Simulation summary

1. SnF3 (P42/mcm): r²SCAN band-gap shift per unit pressure -88.2 meV/GPa, calculated ∂Eg/∂(ln V) 5.98 eV, calculated rate of change of the minimum vertical gap with the natural logarithm of volume 5.98 eV, B 67.8 GPa
2. FeTiV4O12 (C2): r2SCAN+U band-gap shift per unit pressure 11.6 meV/GPa, calculated ∂Eg/∂(ln V) -0.58 eV, relative change in magnetic moment per unit volumetric strain, (dM/M)/(dV/V) 0.06, B 50.2 GPa
3. SrSn(PO4)2 (C2/m): r²SCAN band-gap shift per unit pressure 74.5 meV/GPa, calculated ∂Eg/∂(ln V) -4.77 eV, calculated rate of change of the minimum vertical gap with the natural logarithm of volume -4.39 eV, B 64.0 GPa
4. Tl4Nb2S11 (P-1): r2SCAN+rVV10 band-gap shift per unit pressure -77.6 meV/GPa, calculated ∂Eg/∂(ln V) 1.74 eV, calculated rate of change of the minimum vertical gap with the natural logarithm of volume 1.50 eV, B 22.5 GPa
5. Ga4NbO8 (C2/m): r²SCAN band-gap shift per unit pressure -6.2 meV/GPa, calculated ∂Eg/∂(ln V) 0.97 eV, calculated rate of change of the minimum vertical gap with the natural logarithm of volume -0.63 eV, B 156 GPa
6. C22H17N (C2): r2SCAN+rVV10 band-gap shift per unit pressure -64.2 meV/GPa, calculated ∂Eg/∂(ln V) 0.78 eV, calculated rate of change of the minimum vertical gap with the natural logarithm of volume 0.66 eV, B 12.1 GPa
7. LiCl·H2O (Cmcm): r²SCAN band-gap shift per unit pressure 132 meV/GPa, calculated ∂Eg/∂(ln V) -3.93 eV, calculated rate of change of the minimum vertical gap with the natural logarithm of volume -3.93 eV, B 29.8 GPa
8. Sb2S6O21 (P-1): r2SCAN+rVV10 band-gap shift per unit pressure 41.8 meV/GPa, calculated ∂Eg/∂(ln V) -1.05 eV, calculated rate of change of the minimum vertical gap with the natural logarithm of volume -0.40 eV, B 25.1 GPa
9. PS2 (C2): r2SCAN+rVV10 band-gap shift per unit pressure -94.6 meV/GPa, calculated ∂Eg/∂(ln V) 1.36 eV, calculated rate of change of the minimum vertical gap with the natural logarithm of volume 0.42 eV, B 14.4 GPa
10. Ga2TaSbO8 (Cmmm): r²SCAN band-gap shift per unit pressure 19.1 meV/GPa, calculated ∂Eg/∂(ln V) -4.00 eV, calculated rate of change of the minimum vertical gap with the natural logarithm of volume -5.40 eV, B 209 GPa
11. Ga2Sn2S5 (Pna21): r²SCAN band-gap shift per unit pressure -109 meV/GPa, calculated ∂Eg/∂(ln V) 2.95 eV, calculated rate of change of the minimum vertical gap with the natural logarithm of volume 3.46 eV, B 27.1 GPa
12. NiSnSbO6 (C2/c): r2SCAN+U band-gap shift per unit pressure -25.1 meV/GPa, calculated ∂Eg/∂(ln V) 3.33 eV, calculated rate of change of the minimum vertical gap with the natural logarithm of volume 3.32 eV, relative change in magnetic moment per unit volumetric strain, (dM/M)/(dV/V) 0.13, B 133 GPa
13. ThOS (P4/nmm): r²SCAN band-gap shift per unit pressure -23.5 meV/GPa, calculated ∂Eg/∂(ln V) 3.36 eV, calculated rate of change of the minimum vertical gap with the natural logarithm of volume 3.36 eV, B 143 GPa [experiment: bulk modulus = 201 GPa]
14. RbPbLaCl6 (P-31c): r2SCAN+rVV10 band-gap shift per unit pressure 2.4 meV/GPa, calculated ∂Eg/∂(ln V) -0.03 eV, calculated rate of change of the minimum vertical gap with the natural logarithm of volume -0.10 eV, B 12.4 GPa
15. NH4CoPO4·H2O (Pmn21): r2SCAN+U+rVV10 band-gap shift per unit pressure -13.2 meV/GPa, calculated ∂Eg/∂(ln V) 0.76 eV, calculated rate of change of the minimum vertical gap with the natural logarithm of volume 0.72 eV, relative change in magnetic moment per unit volumetric strain, (dM/M)/(dV/V) 0.03, B 57.8 GPa
16. ordered AlSb0.75As0.25 (P-43m): r2SCAN+rVV10 band-gap shift per unit pressure 40.3 meV/GPa, calculated ∂Eg/∂(ln V) -2.47 eV, B 61.3 GPa